[HSE06 ΔSCF on r2SCAN+rVV10 geometries] Al₂O₃(0001) (α phase, clean surface), Cl atom (bonded to Ti) of intact adsorbed TiCl4, surface coverage 0.73 nm⁻² (remark: not checked against measurements; partly dissociated, with a bond stretched by over 18%): ΔE_B(Cl 2p3/2) relative to Ti-bonded Cl in TiCl₄ gas = -2.64 eV
[r²SCAN] amorphous InGaZnO4 of low density (5.24 g/cm³), O atom (bonded to 1 In, 1 Ga and 1 Zn; 3.04 Å from the defect) at an O vacancy (charge 0; the missing O was bonded to 1 In and 2 Zn; nearest metals In at 1.7 Å, Zn at 1.7 Å, Zn at 2.9 Å, Ga at 3.1 Å and Ga at 3.3 Å) (remark: such values missed their lab check; a learned potential made the glass): ¹⁷O quadrupolar coupling constant C_Q = 4.13 MHz, asymmetry parameter of the nuclear quadrupole interaction = 0.28